{"compound": "CsK2OI", "space_group": "P4/mmm", "method": "r2SCAN+D4", "remark": "doubtful: the cell and its end members may not have kept one structure", "energy of mixing from K3OI and Cs3OI in the Pm-3m structure [meV/atom]": 29.75}
{"compound": "Cs2KOI", "space_group": "P4/mmm", "method": "DFT (r2SCAN)", "remark": "doubtful: the cell and its end members may not have kept one structure", "energy of mixing from K3OI and Cs3OI in the Pm-3m structure [meV/atom]": 17.25}